Simulation summary

crystal & space group & method & volume per atom [Å³/atom] \\
\hline
CaPdRuSiGe & C2221 & PET-OMat-S (machine-learned potential) & 18 \\